Simulation summary

r2SCAN predicts that N substituting for O ($\mathrm{N_{O}}$) in cubic In$_2$O$_3$ (charge -1, atom: In with 1 N at 2.14 Å and 5 O at 2.16 to 2.30 Å, 2.1 Å from the defect) has a ground-state partial charge on indium from Bader analysis of 1.85 e and a defect-induced change in the Bader charge on indium of -0.08 e.